Computed values

When the band of the symmetric N-C stretch of CH3 bonded to N (mixed with the bend of OH bonded to two Al; rock of CH3 bonded to N; one mode per cell) at the reacting site after the step O-H* + SiMe2(NMe2)2 → O-SiMe2(NMe2)* + HNMe2 on hydroxylated α-Al2O3(0001), with 15.3 bridging OH per nm² (1.4 nm² cell) is calculated with rev-vdW-DF2 (remark: the product may have lower forms), the avg. bond length (stretching bonds) is 1.461 angstrom.

When the band of the Si-O stretch of OH bonded to Hf and Si (one mode per cell) at the reacting site after the step O-SiMe3* + HfCl4 → O-HfCl3* + SiMe3Cl (earlier: SiMe3(NMe2) binds at O-H and loses NMe2 as HNMe2) on hydroxylated α-cristobalite SiO2(101) (single silanols, 4.9 OH/nm²) (cell area 1.6 nm²) is calculated with r²SCAN+rVV10 (remark: the product may have lower forms), the avg. bond length (stretching bonds) is 1.675 angstrom and the Cartesian IFC between the bonded atoms in the bond direction is 18.7 eV/Å².

We ran r²SCAN+rVV10 on the band of the O-C stretch of CH3 bonded to O (mixed with the symmetric Hf-O stretch of O bonded to C and Hf; the higher in wavenumber of 2 such; one mode per cell) at the reacting site after the step Si-H* + Hf(OMe)4 → Si-Hf(OMe)3* + MeOH on dimerized Si(100) slab (2×1 reconstruction, one terminal H per dimer atom) (cell area 1.2 nm²) (remark: the product may have lower forms) and found that its avg. bond length (stretching bonds) is 1.399 angstrom, its Cartesian IFC between the bonded atoms in the bond direction is 22.7 eV/Å² and its contrib. of named motion to band is 77 %.

When the band of the antisymmetric Mo-F stretch of F bonded to Mo and Rh (the higher in wavenumber of 2 such; one mode per cell) at the reacting site after the step MoF6 → MoF5* + F* on clean Rh(111) surface (cell area 1.0 nm²) is calculated with rev-vdW-DF2 (remark: the product may have lower forms), the avg. bond length (stretching bonds) is 1.970 angstrom.

We ran r²SCAN+rVV10 on the band of the C-C stretch of CH bonded to two C and Pt (mixed with the bend of CH bonded to two C and Pt; C-C stretch of CH3 bonded to C; the 3rd highest in wavenumber of 3 such; one mode per cell) at the reacting site after the step Pt(MeCp)Me3 → Pt(MeCp)Me2* + Me* on Ru(0001), with a quarter layer of O in hcp hollows (2×2) (1.0 nm² cell) (remark: the product may have lower forms) and found that its avg. bond length (stretching bonds) is 1.423 angstrom, its Cartesian IFC between the bonded atoms in the bond direction is 27.7 eV/Å² and its contrib. of named motion to band is 39 %.

We ran rev-vdW-DF2 on the band of the antisymmetric Ga-N stretch of N bonded to three Ga and Hf (the 3rd highest in wavenumber of 3 such; one mode per cell) at the reacting site after the step HfCl4 → HfCl3* + Cl* on bare GaN(10-10) (1.0 nm² cell) (remark: the product may have lower forms) and found that its avg. bond length (stretching bonds) is 2.003 angstrom.

We ran r²SCAN+rVV10 on the band of the Ge-N stretch of N bonded to two C and Ge (mixed with the motion of the slab's own bonds; the lower in wavenumber of 2 such; one mode per cell) at the reacting site after the step Hf(NEtMe)4 → Hf(NEtMe)3* + NEtMe* on pristine Ge(100) in the p(2×2) asymmetric-dimer structure (cell area 1.3 nm²) (remark: the product may have lower forms) and found that its avg. bond length (stretching bonds) is 1.875 angstrom, its Cartesian IFC between the bonded atoms in the bond direction is 13.9 eV/Å² and its contrib. of named motion to band is 32 %.

When the band of the symmetric C-H stretch of CH2 bonded to two C (one mode per cell) at the reacting site after the step O-H* + Ru(EtCp)(dmpd) → O-Ru(EtCp)* + Hdmpd (dmpd = 2,4-dimethylpentadienyl) on OH-covered monoclinic HfO2(-111) (2.3 terminal OH nm⁻², 2.3 bridging OH nm⁻²) (cell area 1.3 nm²) is calculated with r²SCAN+rVV10 (remark: the product may have lower forms), the avg. bond length (stretching bonds) is 1.098 angstrom and the Cartesian IFC between the bonded atoms in the bond direction is 28.4 eV/Å².

When the band of the antisymmetric N-H stretch of weakly hydrogen-bonded NH2 bonded to Hf and Si (the lower in wavenumber of 2 such; one mode per cell) at the reacting site after the step N-H* + N-HfCl3* → (N)2HfCl2* + HCl (earlier: HfCl4 binds at N-H and loses Cl as HCl) on (0001) face of beta-Si3N4 carrying 6.0 NH2 sites and 6.0 NH sites per nm² (cell area 1.5 nm²) is calculated with rev-vdW-DF2 (remark: the product may have lower forms), the avg. bond length (stretching bonds) is 1.029 angstrom.

We ran DFT-PBEsol on the band of the antisymmetric N-C stretch of CH3 bonded to N (mixed with the rock of CH3 bonded to N; the lower in wavenumber of 2 such; one mode per cell) at the reacting site after the step SiMe3* → SiMe2* + Me* (earlier: SiMe3(NMe2) dissociates at its bond to NMe2) on clean Ir(111) surface (cell area 1.0 nm²) (remark: the product may have lower forms) and found that its avg. bond length (stretching bonds) is 1.463 angstrom.

We ran rev-vdW-DF2 on the band of the symmetric C-H stretch of CH3 bonded to C (2 modes per cell) at the reacting site after the step Ru(dmbd)(CO)3 → Ru(dmbd)(CO)2* + CO* (dmbd = 2,3-dimethylbutadiene) on clean Al(111) surface (cell area 1.1 nm²) (remark: the product may have lower forms) and found that its avg. bond length (stretching bonds) is 1.105 angstrom.

We ran DFT-PBEsol on the band of the symmetric Si-H stretch of SiH2 bonded to two O (one mode per cell) at the reacting site after the step O-SiH3* + H2O → O-SiH2(OH)* + H2 (earlier: SiH3(NiPr2) binds at O-H and loses NiPr2 as HNiPr2) on amorphous InGaZnO4 with 6.9 OH per nm² (1.2 nm² cell) (remark: one small patch, and a learned potential made the glass; the product may have lower forms) and found that its avg. bond length (stretching bonds) is 1.510 angstrom.